DFT results

Yb₂AgAuIn₄ (Amm2) by PET-OMat-S (machine-learned potential) → volume 23 Å³ per atom
BeCdZnTe₃ (P3m1), (112̄0)-oriented surface, 4.3 Å film by mBEEF → ionization potential 5.9 eV
InAl₂Sb₃ (Pm), neutral Sb antisite on the In site (site 2 of 2), 48-atom cell, from the pure elements by DFT-HSE06 (remark: doubtful: it includes the strain energy of another functional's geometry) → formation energy 1.8 eV
Ta4Ru3Al (P4/mmm), (110) surface, 6.3 Å film by DFT-PBEsol → surface energy 2.3 J/m²
LaScNiP2 (P63mc), (10-10) surface, 10.4 Å film by DFT-r2SCAN → density of states within about 0.2 eV of the Fermi level 0.483 states/eV per atom
CaLa₃Pt₈ (Cm), K dopant on a La site (next to 1 Ca, 3 La and 12 Pt), 1 in 9 by DFT-r2SCAN → lattice constant a 9.529 Å, lattice constant b 5.503 Å, lattice constant c 9.524 Å, mean distance from the doped site to its 16 nearest neighbours 3.267 Å, change in volume per atom -0.124 %
Y5RuIr4 (P4/mmm) by DFT-HSE06 (remark: doubtful) → density of states within about 0.2 eV of the Fermi level 0.358 states/eV per atom
antiperovskite Y₃AlC, N dopant on a C site, 1 in 8 by DFT-r2SCAN → substitution energy -2.7 eV
Co₃Ni₅ (Pmm2), neutral Ni vacancy (site 2 of 5), 32-atom cell, Co-rich by r2SCAN+rVV10 (remark: doubtful: it includes the strain energy of another functional's geometry) → formation energy 1.6 eV
TiCr2O6 (P-31m) by EV93 → theoretical band gap 0.0 eV
Fe₅Co₃Pd₂ (P4/mmm), (1 0 1)-oriented surface, 5.4 Å film by DFT-PBEsol → density of states within about 0.2 eV of the Fermi level 0.858 states/eV per atom, spin polarisation near the Fermi level -60.25 %
LaMnSbO6 (P312), (11-20) surface, 5.1 Å film by HISS → largest spin moment on one atom 2.586 μB